First-principles data

r2SCAN gives In4AuPt2 (No. 166) an intensity reflection coefficient at 450 nm of 52 %, an intensity reflection coefficient at 550 nm of 58 %, an intensity reflection coefficient at 633 nm of 61 % and an intensity reflection coefficient at 650 nm of 64 %.

r2SCAN predicts that Ga2Mg8Ge (No. 12) has an intensity reflection coefficient at 450 nm of 72 %, an intensity reflection coefficient at 550 nm of 70 %, an intensity reflection coefficient at 633 nm of 69 % and an intensity reflection coefficient at 650 nm of 69 %.